Relaxed structures from a DFT study of interstitial H near the interface of HfO2 on GaAs(110)

They can include metastable forms and reference structures, such as a clean host or a free molecule. Learned potentials proposed many of the starting structures, and made any amorphous part.

A periodic cell (As48Ga48H5Hf39O78, charge -1), relaxed in r2SCAN:
218
Lattice="11.3358 0 0 0 12.0234 0 -0.0142 0.5917 27.5038" pbc="T T T"
As 7.104 0.078 0.016
Ga 8.329 2.197 0.131
As 1.269 0.062 0.321
Ga 2.876 1.995 0.418
As 1.393 3.989 0.425
As 7.114 4.3 0.401
Ga 8.723 10.336 0.511
Ga 2.667 10.103 0.568
Ga 2.758 5.941 0.73
Ga 8.635 6.13 0.694
As 1.346 8.002 0.708
As 7.408 8.255 0.669
Ga 5.89 0.157 2.204
As 9.905 2.125 2.228
Ga 0.08 0.178 2.432
As 4.36 2.098 2.4
Ga 5.76 4.135 2.424
As 4.355 10.205 2.353
Ga 0.059 4.046 2.452
As 4.395 6.16 2.489
Ga 5.75 8.203 2.496
As 10.063 6.115 2.619
As 10.016 10.206 2.572
Ga 0.011 8.177 2.701
Ga 8.575 2.126 4.314
As 7.135 0.137 4.356
As 1.506 0.177 4.443
Ga 2.991 2.131 4.433
As 1.534 4.12 4.415
Ga 2.945 10.21 4.405
As 7.141 4.115 4.455
Ga 8.533 6.123 4.518
Ga 2.927 6.154 4.471
As 7.155 8.163 4.497
Ga 8.551 10.186 4.512
As 1.547 8.183 4.565
As 9.986 2.156 6.349
Ga 5.75 0.151 6.378
Ga 0.086 4.152 6.396
As 4.317 10.185 6.439
Ga 0.08 0.164 6.456
As 4.331 2.143 6.478
Ga 5.74 4.145 6.465
As 4.333 6.157 6.488
As 9.993 6.158 6.48
Ga 0.076 8.17 6.529
Ga 5.729 8.177 6.479
As 10.001 10.175 6.494
Ga 8.568 2.166 8.362
As 1.506 4.17 8.39
Ga 2.886 10.195 8.447
As 7.167 12.168 8.374
Ga 2.893 2.147 8.468
As 7.141 4.162 8.469
Ga 2.916 6.174 8.498
Ga 8.561 6.17 8.471
As 1.495 8.167 8.52
As 7.145 8.185 8.478
Ga 8.595 10.17 8.504
As 1.458 12.186 8.498
As 10.02 2.192 10.343
Ga 5.716 12.182 10.344
Ga 0.106 4.189 10.374
As 4.277 2.145 10.485
Ga 5.668 4.168 10.45
As 4.298 6.198 10.531
As 9.974 6.163 10.465
Ga 0.096 8.134 10.54
Ga 5.687 8.224 10.455
As 10.036 10.15 10.516
As 4.24 10.208 10.473
Ga 0.064 12.196 10.549
As 7.307 12.186 12.213
Ga 8.532 2.275 12.255
As 1.554 4.17 12.344
As 7.063 4.187 12.443
Ga 8.416 6.21 12.364
As 7.059 8.229 12.455
Ga 8.599 10.125 12.498
Ga 2.772 10.206 12.501
Ga 2.933 2.125 12.58
As 1.482 8.114 12.586
Ga 3.002 6.145 12.666
As 1.392 12.225 12.651
Ga 5.697 12.108 13.938
As 10.043 2.349 14.207
Ga 0.011 4.512 14.157
As 9.684 6.244 14.418
Ga 11.186 8.204 14.428
As 4.187 10.231 14.413
Ga 5.712 4.162 14.523
Ga 5.681 8.25 14.509
As 4.36 2.067 14.559
Ga 11.131 12.234 14.639
As 9.803 10.2 14.679
As 4.336 6.186 14.757
H 8.991 2.407 15.296
O 1.183 5.104 15.419
O 6.519 11.709 15.586
H 6.634 8.485 15.719
O 7.02 4.132 15.954
O 0.386 8.043 16.325
O 0.054 0.729 16.52
Hf 4.345 11.963 16.619
Hf 8.314 5.639 16.74
Hf 1.521 6.279 16.862
O 8.644 7.925 17.204
O 9.051 3.845 17.313
Hf 10.226 9.099 17.344
O 6.51 6.317 17.416
Hf 7.214 11.635 17.39
O 3.048 1.217 17.466
O 5.823 1.217 17.46
O 2.712 10.779 17.46
Hf 6.896 2.889 17.627
O 3.198 7.51 17.617
O 8.491 1.342 17.688
Hf 10.357 2.35 17.667
O 2.853 4.942 17.721
O 5.349 10.537 17.748
O 5.055 3.8 17.827
O 8.966 10.695 17.831
O 0.173 5.542 18.047
Hf 4.612 5.962 17.988
Hf 1.262 12.198 18.068
O 1.041 2.48 18.21
Hf 3.173 3.042 18.392
Hf 3.681 9.322 18.466
O 8.681 5.98 18.735
O 0.081 10.422 18.654
Hf 7.397 7.614 18.916
O 10.763 0.943 19.144
O 10.596 7.958 19.054
O 5.257 7.814 19.179
O 7.196 11.834 19.491
Hf 9.26 11.731 19.645
O 7.128 3.25 19.657
O 10.376 3.481 19.695
Hf 10.493 5.944 19.659
O 2.136 9.084 19.853
O 7.665 9.326 19.87
O 1.89 0.688 19.992
O 4.308 2.161 20.033
O 2.202 3.767 20.048
O 4.895 5.255 19.953
O 4.167 10.426 20.194
Hf 0.141 9.169 20.376
Hf 0.678 2.422 20.456
Hf 6.24 10.507 20.664
O 7.233 6.857 20.797
O 8.882 1.28 21
Hf 8.732 3.428 20.965
Hf 5.49 3.482 20.97
O 0.624 6.412 21.026
O 10.121 10.624 21.079
Hf 3.462 0.6 21.237
O 9.344 5.318 21.245
Hf 5.234 6.852 21.215
O 3.251 7.08 21.421
Hf 2.23 5.193 21.545
O 5.395 12.132 21.628
O 10.031 8.088 21.673
Hf 3.098 9.179 21.732
O 5.256 8.874 21.846
O 0.092 1.307 22.104
O 0.849 3.712 22.114
O 7.153 4.352 22.12
O 4.036 4.266 22.197
O 1.117 8.923 22.233
O 7.542 10.913 22.319
O 2.839 1.869 22.58
Hf 8.054 6.277 22.626
O 3.017 11.069 22.562
O 5.875 2.345 22.726
Hf 9.169 9.602 22.741
Hf 9.59 0.929 22.909
O 9.248 3.02 22.893
O 5.85 6.565 23.077
Hf 0.137 7.256 23.055
O 7.713 8.303 23.336
O 1.707 5.899 23.356
Hf 6.223 12.268 23.429
O 9.904 6.092 23.622
Hf 0.889 2.437 23.755
O 9.997 11.165 23.813
Hf 4.169 3.064 23.94
Hf 5.756 8.552 23.925
O 3.506 8.791 23.909
Hf 7.502 3.236 24.049
O 7.849 1.165 24.087
O 10.214 8.623 24.191
O 5.508 10.567 24.258
O 4.554 0.953 24.491
O 7.734 5.312 24.536
Hf 3.386 11.394 24.548
O 10.672 1.465 24.644
O 3.93 5.053 24.654
O 1.684 12.448 24.665
O 2.376 3.202 24.856
O 0.125 4.245 24.883
O 5.823 3.493 25.094
O 0.844 7.293 25.142
Hf 1.997 5.253 25.258
O 0.932 9.889 25.32
Hf 9.735 5.095 25.367
Hf 11.279 11.685 25.407
Hf 5.595 5.556 25.624
O 5.698 7.555 25.589
Hf 2.513 8.556 25.622
O 8.793 3.344 25.79
Hf 10.723 8.575 26.085
O 3.083 6.792 26.334
O 3.409 10.309 26.29
O 9.769 6.775 26.58
O 10.014 10.431 26.621
H 3.885 2.44 26.762
H 6.525 8.759 26.954
H 4.613 5.096 27.138

A periodic cell (As48Ga48H5Hf39O78, charge +1), relaxed in r2SCAN:
218
Lattice="11.3358 0 0 0 12.0234 0 -0.0142 0.5917 27.5038" pbc="T T T"
As 7.069 0.138 0.015
Ga 8.275 2.273 0.154
As 1.257 0.1 0.295
As 6.912 4.374 0.289
As 1.328 4.042 0.416
Ga 2.832 2.043 0.451
Ga 8.704 10.375 0.487
Ga 8.501 6.185 0.629
Ga 2.668 10.146 0.575
As 1.307 8.066 0.705
As 7.332 8.338 0.652
Ga 2.652 6.016 0.78
Ga 5.848 0.192 2.216
As 9.843 2.186 2.212
Ga 0.037 0.227 2.404
As 4.301 2.124 2.422
Ga 5.664 4.179 2.425
As 4.313 10.248 2.373
Ga 11.324 4.106 2.461
As 4.326 6.211 2.496
Ga 5.7 8.248 2.512
As 9.948 6.147 2.559
As 9.972 10.257 2.552
Ga 11.262 8.2 2.692
Ga 8.517 2.163 4.317
As 1.437 0.218 4.43
As 7.087 0.173 4.355
As 1.469 4.163 4.411
As 7.083 4.153 4.424
Ga 2.872 10.246 4.409
Ga 2.918 2.168 4.453
Ga 2.861 6.195 4.489
Ga 8.475 6.161 4.513
As 1.471 8.214 4.55
As 7.107 8.202 4.499
Ga 8.505 10.224 4.508
As 9.932 2.188 6.343
Ga 5.691 0.179 6.379
Ga 0.029 4.183 6.403
As 4.257 10.214 6.432
Ga 0.021 0.195 6.456
As 4.276 2.174 6.477
Ga 5.683 4.176 6.451
As 4.282 6.19 6.486
As 9.939 6.186 6.468
Ga 0.018 8.199 6.53
Ga 5.675 8.212 6.483
As 9.949 10.205 6.489
Ga 8.514 2.19 8.36
As 1.459 4.194 8.387
Ga 2.835 10.219 8.449
As 7.117 12.191 8.368
As 1.41 0.187 8.489
Ga 2.844 2.171 8.476
As 7.091 4.187 8.453
Ga 2.867 6.197 8.502
Ga 8.509 6.194 8.466
As 1.448 8.19 8.511
As 7.096 8.209 8.477
Ga 8.543 10.194 8.503
As 9.974 2.211 10.338
Ga 5.674 12.197 10.343
Ga 0.061 4.207 10.372
Ga 5.628 4.184 10.444
As 4.24 2.162 10.486
As 4.261 6.214 10.529
As 9.93 6.18 10.457
Ga 0.051 8.15 10.53
Ga 5.647 8.241 10.461
As 4.202 10.224 10.469
As 9.995 10.167 10.512
Ga 0.018 12.215 10.54
As 7.274 12.191 12.211
Ga 8.491 2.284 12.254
As 1.518 4.178 12.34
As 7.028 4.201 12.44
Ga 8.382 6.222 12.363
As 7.021 8.236 12.465
Ga 8.564 10.128 12.498
Ga 2.737 10.216 12.492
Ga 2.905 2.14 12.584
As 1.454 8.122 12.57
As 1.366 12.237 12.633
Ga 2.966 6.152 12.658
Ga 5.663 12.112 13.928
As 10.012 2.337 14.21
Ga 11.317 4.498 14.155
As 9.667 6.246 14.414
Ga 11.174 8.202 14.412
As 4.148 10.238 14.414
Ga 5.687 4.171 14.52
Ga 5.647 8.26 14.52
As 4.335 2.075 14.572
Ga 11.124 12.225 14.611
As 9.788 10.196 14.684
As 4.296 6.194 14.768
H 8.956 2.381 15.296
O 1.145 5.046 15.446
O 6.481 11.695 15.593
H 6.592 8.492 15.742
O 7.019 4.143 15.957
O 0.404 8.026 16.319
O 0.079 0.728 16.509
Hf 4.369 11.948 16.605
Hf 8.327 5.627 16.73
Hf 1.562 6.269 16.821
O 8.663 7.908 17.218
O 9.067 3.837 17.307
Hf 10.242 9.077 17.322
O 6.53 6.322 17.438
Hf 7.231 11.628 17.374
O 3.085 1.205 17.473
O 5.857 1.213 17.466
O 2.725 10.767 17.475
Hf 10.392 2.343 17.614
Hf 6.925 2.883 17.611
O 3.237 7.518 17.637
O 8.536 1.323 17.686
O 2.891 4.938 17.713
O 5.372 10.531 17.78
O 8.969 10.662 17.812
O 5.097 3.802 17.864
Hf 4.634 5.969 18
Hf 1.297 12.212 18.047
O 0.246 5.559 18.066
O 1.082 2.487 18.193
Hf 3.211 3.041 18.373
Hf 3.703 9.326 18.474
O 8.715 5.966 18.749
O 0.045 10.45 18.691
Hf 7.428 7.59 18.925
O 10.814 0.965 19.125
O 10.632 7.96 19.061
O 5.277 7.783 19.241
O 7.261 11.813 19.489
Hf 10.543 5.95 19.646
Hf 9.341 11.707 19.578
O 7.16 3.239 19.657
O 10.422 3.487 19.674
O 2.148 9.1 19.869
O 7.685 9.289 19.904
O 1.928 0.687 19.98
O 4.348 2.152 20.048
O 2.256 3.756 20.049
O 4.914 5.244 19.992
O 4.195 10.427 20.224
Hf 0.72 2.422 20.421
Hf 0.154 9.178 20.377
Hf 6.284 10.515 20.643
O 7.249 6.828 20.83
Hf 8.785 3.396 20.907
O 8.931 1.265 20.965
Hf 5.525 3.477 20.954
O 0.659 6.382 21.064
O 10.118 10.627 21.101
Hf 3.5 0.567 21.21
O 9.405 5.289 21.241
Hf 5.254 6.831 21.244
O 3.28 7.075 21.447
Hf 2.263 5.169 21.549
O 5.446 12.157 21.626
O 10.041 8.04 21.685
Hf 3.107 9.172 21.741
O 5.279 8.855 21.873
O 0.158 1.282 22.078
O 0.888 3.699 22.112
O 7.227 4.331 22.122
O 4.084 4.253 22.241
O 1.131 8.91 22.244
O 7.523 10.854 22.357
O 2.896 1.853 22.577
Hf 8.159 6.253 22.576
O 3.048 11.065 22.565
Hf 9.188 9.564 22.743
Hf 9.669 0.852 22.841
O 5.939 2.372 22.78
O 9.325 2.977 22.859
Hf 0.193 7.234 23.067
O 5.839 6.517 23.182
O 7.732 8.258 23.345
O 1.805 5.885 23.39
Hf 6.255 12.272 23.427
O 9.955 6.049 23.641
Hf 0.905 2.416 23.74
O 10.033 11.122 23.802
Hf 4.159 2.972 23.909
Hf 5.798 8.674 23.893
O 3.53 8.833 23.942
O 7.923 1.126 24.041
Hf 7.651 3.166 23.973
O 10.252 8.586 24.184
O 5.535 10.607 24.318
O 4.566 0.938 24.493
O 7.735 5.288 24.492
O 10.689 1.435 24.603
Hf 3.383 11.363 24.559
O 1.707 12.447 24.657
O 2.401 3.194 24.831
O 4.082 4.935 24.802
O 0.178 4.231 24.894
O 5.927 3.287 25.209
Hf 5.81 5.756 25.227
O 0.885 7.264 25.17
Hf 2.056 5.229 25.282
O 0.968 9.875 25.315
Hf 9.818 5.087 25.398
Hf 11.3 11.666 25.401
O 5.681 7.649 25.567
Hf 2.551 8.524 25.669
O 8.819 3.368 25.773
H 5.816 2.913 26.098
Hf 10.737 8.573 26.087
O 3.421 10.298 26.311
O 3.157 6.736 26.378
O 9.734 6.791 26.569
O 10.016 10.427 26.602
H 3.885 2.617 26.796
H 6.416 8.938 26.963

A periodic cell (As48Ga48H5Hf39O78, charge +1), relaxed in r2SCAN:
218
Lattice="11.3358 0 0 0 12.0234 0 -0.0142 0.5917 27.5038" pbc="T T T"
Ga 8.336 2.11 0.086
As 1.258 0.099 0.308
Ga 2.835 2.047 0.438
As 1.325 4.031 0.425
Ga 8.707 10.341 0.486
Ga 2.663 10.141 0.576
As 7.142 4.235 0.677
Ga 8.579 6.237 0.651
As 1.294 8.068 0.715
As 7.316 8.302 0.655
Ga 2.627 6.017 0.786
Ga 5.858 0.156 2.221
As 9.842 2.15 2.221
Ga 0.043 0.194 2.417
As 4.281 2.069 2.442
As 4.313 10.217 2.376
Ga 0 4.068 2.463
As 4.316 6.183 2.504
Ga 5.697 8.213 2.532
Ga 5.595 4.123 2.627
As 9.978 6.124 2.597
As 9.965 10.227 2.562
Ga 11.28 8.191 2.711
Ga 8.523 2.123 4.338
As 7.085 0.145 4.367
As 1.432 0.18 4.45
As 1.469 4.129 4.424
Ga 2.882 10.219 4.422
Ga 2.909 2.127 4.478
As 7.103 4.123 4.524
Ga 8.48 6.147 4.536
Ga 2.857 6.165 4.506
As 7.108 8.18 4.513
Ga 8.508 10.201 4.52
As 1.48 8.191 4.571
Ga 5.693 0.156 6.395
As 9.939 2.162 6.359
Ga 0.033 4.159 6.416
As 4.261 10.192 6.446
Ga 0.022 0.165 6.478
As 4.275 2.147 6.497
Ga 5.677 4.151 6.522
As 4.281 6.167 6.503
As 9.946 6.165 6.486
Ga 0.024 8.178 6.548
Ga 5.676 8.188 6.499
As 9.949 10.179 6.502
Ga 8.518 2.168 8.377
As 1.463 4.175 8.396
As 7.122 12.171 8.38
Ga 2.844 2.15 8.493
As 7.1 4.166 8.496
Ga 2.868 6.18 8.519
Ga 8.513 6.176 8.483
As 1.452 8.172 8.526
As 7.098 8.189 8.49
Ga 2.839 10.2 8.464
Ga 8.545 10.172 8.517
As 1.413 12.188 8.506
As 9.981 2.194 10.349
Ga 0.065 4.191 10.379
Ga 5.678 12.183 10.354
As 4.242 2.145 10.498
Ga 5.628 4.168 10.473
As 4.263 6.2 10.543
As 9.937 6.166 10.467
Ga 0.056 8.136 10.544
Ga 5.648 8.226 10.473
As 4.206 10.21 10.48
As 9.998 10.151 10.521
Ga 0.022 12.197 10.557
As 7.278 12.183 12.217
Ga 8.498 2.273 12.264
As 1.525 4.165 12.34
Ga 8.385 6.212 12.369
As 7.036 4.189 12.455
As 7.026 8.227 12.471
Ga 8.566 10.12 12.504
Ga 2.743 10.205 12.505
Ga 2.906 2.126 12.593
As 1.46 8.113 12.577
As 1.37 12.225 12.646
Ga 2.968 6.14 12.672
Ga 5.666 12.105 13.934
As 10.019 2.335 14.213
Ga 11.322 4.495 14.151
As 9.676 6.244 14.411
Ga 11.177 8.202 14.413
As 4.155 10.23 14.423
Ga 5.693 4.161 14.527
Ga 5.655 8.257 14.525
As 4.338 2.068 14.575
Ga 11.128 12.225 14.624
As 9.791 10.197 14.681
As 4.312 6.187 14.77
H 8.966 2.383 15.3
O 1.169 5.068 15.413
O 6.486 11.693 15.595
H 6.599 8.495 15.746
O 7.025 4.138 15.955
O 0.411 8.034 16.311
O 0.081 0.727 16.513
Hf 4.372 11.953 16.615
Hf 8.333 5.624 16.72
Hf 1.562 6.272 16.81
O 8.67 7.923 17.195
O 9.069 3.838 17.306
Hf 10.25 9.093 17.313
O 6.537 6.325 17.425
Hf 7.239 11.636 17.376
O 3.086 1.208 17.48
O 5.857 1.217 17.465
O 2.727 10.772 17.468
Hf 10.39 2.345 17.629
Hf 6.927 2.886 17.616
O 3.235 7.513 17.623
O 8.532 1.332 17.679
O 2.884 4.935 17.697
O 5.092 3.803 17.845
O 5.376 10.539 17.791
O 8.982 10.678 17.816
O 0.231 5.541 18.027
Hf 4.633 5.96 17.966
Hf 1.296 12.212 18.056
O 1.08 2.483 18.198
Hf 3.206 3.045 18.377
Hf 3.694 9.325 18.463
O 8.724 5.979 18.728
O 0.07 10.439 18.674
Hf 7.444 7.607 18.893
O 10.628 7.955 19.041
O 10.807 0.957 19.13
O 5.282 7.8 19.212
O 7.257 11.835 19.487
Hf 10.552 5.944 19.621
Hf 9.327 11.715 19.598
O 7.157 3.247 19.657
O 10.415 3.48 19.672
O 2.15 9.082 19.858
O 7.681 9.308 19.876
O 1.922 0.691 19.99
O 4.338 2.165 20.046
O 2.243 3.771 20.043
O 4.892 5.256 19.967
O 4.179 10.414 20.212
Hf 0.715 2.428 20.431
Hf 0.159 9.167 20.357
Hf 6.265 10.521 20.618
O 7.259 6.842 20.796
Hf 8.776 3.403 20.925
O 8.929 1.271 20.984
Hf 5.521 3.484 20.959
O 0.67 6.411 21.027
O 10.124 10.611 21.082
Hf 3.487 0.6 21.233
O 9.415 5.294 21.216
Hf 5.256 6.868 21.165
Hf 2.268 5.183 21.546
O 3.29 7.091 21.456
O 5.424 12.137 21.61
O 10.024 8.04 21.678
Hf 3.108 9.19 21.737
O 5.285 8.877 21.86
O 0.153 1.298 22.091
O 0.895 3.709 22.112
O 7.214 4.36 22.115
O 4.086 4.261 22.234
O 1.127 8.943 22.23
O 7.518 10.866 22.342
Hf 8.196 6.28 22.538
O 2.886 1.866 22.597
O 3.061 11.077 22.582
O 5.938 2.338 22.721
Hf 9.186 9.591 22.728
Hf 9.66 0.914 22.873
O 9.309 3.013 22.868
Hf 0.195 7.261 23.044
O 5.843 6.533 23.111
O 7.731 8.275 23.316
O 1.755 5.9 23.366
Hf 6.259 12.291 23.401
O 9.992 6.062 23.607
Hf 0.939 2.428 23.744
O 10.023 11.155 23.8
Hf 5.804 8.71 23.88
O 3.541 8.826 23.933
Hf 4.201 3.041 23.955
Hf 7.573 3.197 23.998
O 7.903 1.157 24.065
O 10.242 8.609 24.175
O 5.537 10.632 24.323
O 4.593 0.977 24.503
O 7.806 5.348 24.467
O 10.705 1.463 24.626
Hf 3.409 11.41 24.567
O 3.961 5.073 24.711
O 1.71 12.455 24.674
O 2.414 3.22 24.852
O 0.167 4.23 24.891
O 5.899 3.6 25.016
Hf 5.772 5.745 24.98
O 0.88 7.283 25.161
Hf 2.011 5.266 25.273
O 0.959 9.881 25.325
Hf 9.805 5.1 25.36
Hf 11.297 11.681 25.396
O 5.708 7.633 25.522
Hf 2.556 8.545 25.655
O 8.786 3.397 25.811
Hf 10.74 8.585 26.068
O 3.419 10.316 26.309
O 3.115 6.771 26.41
O 9.731 6.786 26.566
O 10.011 10.43 26.601
H 3.896 2.631 26.805
H 6.425 8.818 26.947
H 6.038 5.104 27.131
As 7.031 0.647 27.493

A periodic cell (As48Ga48H5Hf39O78, charge +1), relaxed in r2SCAN:
218
Lattice="11.3358 0 0 0 12.0234 0 -0.0142 0.5917 27.5038" pbc="T T T"
Ga 8.611 1.873 0.018
As 1.25 0.102 0.299
H 7.23 3.204 0.267
As 6.676 4.632 0.32
Ga 2.834 2.043 0.428
As 1.332 4.035 0.421
Ga 8.718 10.295 0.489
Ga 8.552 6.173 0.641
Ga 2.658 10.144 0.564
As 1.285 8.078 0.711
As 7.324 8.28 0.667
Ga 2.619 6.032 0.791
Ga 5.863 0.186 2.212
As 9.864 2.159 2.217
Ga 0.053 0.185 2.413
As 4.296 2.113 2.414
As 4.31 10.251 2.362
Ga 0.015 4.093 2.451
Ga 5.563 4.215 2.516
As 4.26 6.249 2.543
Ga 5.688 8.246 2.529
As 9.963 6.119 2.581
As 9.964 10.231 2.565
Ga 11.268 8.187 2.701
Ga 8.486 2.146 4.316
As 1.436 0.206 4.442
As 7.078 0.154 4.357
As 1.465 4.144 4.422
As 7.075 4.152 4.434
Ga 2.875 10.238 4.413
Ga 2.922 2.152 4.457
Ga 2.823 6.2 4.532
Ga 8.471 6.157 4.522
As 7.101 8.194 4.509
Ga 8.503 10.21 4.52
As 1.453 8.22 4.573
As 9.922 2.182 6.332
Ga 5.682 0.17 6.389
Ga 0.021 4.174 6.409
As 4.253 10.204 6.438
Ga 0.014 0.188 6.465
As 4.272 2.164 6.484
Ga 5.676 4.168 6.469
As 4.274 6.182 6.503
As 9.935 6.181 6.475
Ga 5.67 8.202 6.496
As 9.937 10.203 6.503
Ga 0.005 8.2 6.551
Ga 8.507 2.183 8.36
As 1.453 4.187 8.39
As 7.111 12.185 8.373
Ga 2.838 2.165 8.484
As 7.087 4.18 8.461
Ga 2.861 6.191 8.517
Ga 8.505 6.188 8.475
As 1.443 8.184 8.522
As 7.091 8.203 8.486
Ga 2.829 10.213 8.457
Ga 8.535 10.189 8.518
As 1.404 12.205 8.495
As 9.971 2.204 10.333
Ga 0.057 4.2 10.376
Ga 5.667 12.193 10.35
As 4.234 2.157 10.491
Ga 5.622 4.178 10.453
As 4.257 6.209 10.537
As 9.928 6.175 10.461
Ga 0.048 8.145 10.542
Ga 5.641 8.237 10.469
As 4.196 10.22 10.474
As 9.991 10.162 10.518
Ga 0.015 12.209 10.55
As 7.271 12.188 12.211
Ga 8.489 2.279 12.251
As 1.516 4.172 12.338
As 7.026 4.195 12.442
Ga 8.378 6.217 12.365
As 7.019 8.233 12.467
Ga 8.561 10.126 12.505
Ga 2.733 10.214 12.503
Ga 2.901 2.135 12.592
As 1.454 8.119 12.575
As 1.361 12.235 12.642
Ga 2.962 6.145 12.665
Ga 5.665 12.11 13.935
As 10.006 2.336 14.204
Ga 11.314 4.495 14.154
As 9.668 6.244 14.41
Ga 11.172 8.2 14.416
As 4.152 10.235 14.418
Ga 5.689 4.165 14.527
Ga 5.645 8.254 14.521
As 4.335 2.072 14.573
Ga 11.119 12.23 14.627
As 9.786 10.197 14.683
As 4.298 6.188 14.764
H 8.944 2.391 15.282
O 1.156 5.054 15.426
O 6.488 11.693 15.593
H 6.593 8.485 15.74
O 7.022 4.138 15.956
O 0.407 8.024 16.311
O 0.082 0.731 16.514
Hf 4.374 11.945 16.617
Hf 8.33 5.625 16.728
Hf 1.565 6.264 16.817
O 8.666 7.914 17.208
O 9.072 3.834 17.304
Hf 10.248 9.082 17.32
O 6.534 6.319 17.431
Hf 7.24 11.629 17.376
O 3.087 1.203 17.477
O 5.861 1.212 17.466
O 2.735 10.766 17.476
Hf 10.394 2.344 17.637
Hf 6.931 2.882 17.617
O 3.241 7.507 17.628
O 8.536 1.326 17.688
O 2.891 4.93 17.704
O 5.382 10.529 17.783
O 8.983 10.671 17.82
O 5.099 3.797 17.86
O 0.24 5.542 18.045
Hf 4.638 5.958 17.995
Hf 1.299 12.206 18.057
O 1.084 2.479 18.204
Hf 3.211 3.037 18.377
Hf 3.707 9.315 18.469
O 8.723 5.969 18.738
O 0.077 10.435 18.67
Hf 7.435 7.594 18.915
O 10.636 7.952 19.046
O 10.812 0.953 19.135
O 5.284 7.781 19.231
O 7.256 11.822 19.49
Hf 10.551 5.944 19.634
Hf 9.327 11.713 19.6
O 7.166 3.24 19.66
O 10.422 3.477 19.679
O 2.16 9.077 19.859
O 7.691 9.297 19.889
O 1.928 0.683 19.991
O 4.346 2.151 20.046
O 2.256 3.758 20.05
O 4.907 5.245 19.982
O 4.196 10.402 20.216
Hf 0.722 2.42 20.435
Hf 0.168 9.17 20.359
Hf 6.276 10.509 20.633
O 7.263 6.833 20.817
Hf 8.784 3.402 20.931
O 8.932 1.268 20.989
Hf 5.528 3.471 20.954
O 0.676 6.394 21.038
O 10.133 10.611 21.081
Hf 3.494 0.59 21.235
O 9.415 5.293 21.23
Hf 5.267 6.832 21.226
O 3.296 7.077 21.459
Hf 2.277 5.171 21.55
O 5.432 12.128 21.622
O 10.045 8.042 21.674
Hf 3.123 9.177 21.736
O 5.294 8.853 21.869
O 0.158 1.29 22.096
O 0.904 3.699 22.117
O 7.217 4.345 22.118
O 4.104 4.263 22.243
O 1.139 8.932 22.23
O 7.534 10.863 22.346
O 2.899 1.86 22.597
Hf 8.187 6.269 22.566
O 3.063 11.066 22.577
O 5.951 2.33 22.728
Hf 9.2 9.583 22.727
Hf 9.664 0.909 22.876
O 9.316 3.008 22.878
Hf 0.207 7.253 23.043
O 5.882 6.515 23.156
O 7.751 8.271 23.334
O 1.774 5.893 23.372
Hf 6.269 12.276 23.411
O 9.995 6.066 23.617
Hf 0.949 2.418 23.747
O 10.035 11.149 23.798
Hf 5.815 8.677 23.894
O 3.541 8.822 23.932
Hf 4.217 3.04 23.962
Hf 7.563 3.19 23.984
O 7.912 1.152 24.076
O 10.261 8.606 24.173
O 5.543 10.615 24.318
O 4.6 0.964 24.503
O 7.822 5.303 24.485
O 10.713 1.454 24.634
Hf 3.419 11.395 24.56
O 3.99 5.06 24.747
O 1.719 12.445 24.674
O 2.426 3.217 24.849
O 0.181 4.222 24.892
O 5.911 3.559 25.037
Hf 5.796 5.712 25.121
O 0.891 7.273 25.165
Hf 2.03 5.261 25.276
O 0.971 9.869 25.325
Hf 9.823 5.093 25.365
Hf 11.308 11.663 25.387
O 5.679 7.641 25.542
Hf 2.57 8.537 25.654
O 8.83 3.379 25.869
Hf 10.747 8.566 26.068
O 3.425 10.312 26.311
O 3.121 6.768 26.422
O 9.741 6.772 26.57
O 10.015 10.413 26.598
H 3.887 2.606 26.791
H 6.434 8.829 26.956
As 7.056 0.61 27.469
